Fe3O3(AsO4) (space group R3m, No. 160) by r2SCAN+U → max. atomic moment 3.86 μ_B, μ_0M_s 0.00 T, energy change from FM to the most stable non-FM ordering -157 meV per magnetic atom
Mg4MnO5 (space group C2/m, No. 12), double counting: following, kelvin: 600 by PBEsol+DMFT at 600 K, paramagnetic → paramagnetic bandgap Eg calculated with DMFT 4.7 eV, largest long-lived local moment along one axis in paramagnetic DMFT 4.8 μ_B, highest DMFT-calculated instantaneous local moment along the quantization axis 4.85 μ_B